{"compound": "amorphous In-Ga-O with In:Ga = 1:5", "system": "O atom (bonded to 2 In and 1 Ga; 3.84 Å from the defect) at interstitial H (charge -1; as H on metal; nearest metals In at 1.8 Å, Ga at 2.5 Å, Ga at 2.7 Å, Ga at 2.9 Å and Ga at 3.0 Å)", "method": "LAK on r²SCAN geometries", "remark": "such values missed their lab check; a learned potential made the glass; usually not the lowest form at this charge", "C_Q(¹⁷O) [MHz]": 4.83}